{"formula": "AgTeF6", "sg": "Fm-3m", "xc": "HSE", "bulk modulus [GPa]": 27}
{"formula": "Fe2Co3Sn", "sg": "P-3m1", "case": "on the lattice of Fe2Co3Ge", "xc": "rSCAN", "density of states within about 0.2 eV of the Fermi level [states/eV per atom]": 0.384, "spin polarisation near the Fermi level [%]": -26.93, "largest spin moment on one atom [μB]": 3.050}
{"formula": "ZrNb2C2", "sg": "Immm", "xc": "HSE", "calculated band gap [eV]": 0.00}
{"formula": "KRb3Cl4F4", "sg": "Amm2", "xc": "r2SCAN+D3(BJ)-ATM", "mean electronic relative permittivity": 2.516, "long-wavelength refractive index (mean over directions)": 1.586}